Computed values

K2MgZnF6 (space group Fm-3m, cubic) by r²SCAN -> theoretical largest Eg near the Fermi energy 6.560 eV, theoretical energy gap between occupied and unoccupied states 6.560 eV
(100) FeAlF5 surface (space group Immm, orthorhombic), 5.4 Å thick film by PET-OMat-S (machine-learned potential) -> specific surface energy 0.7 J/m²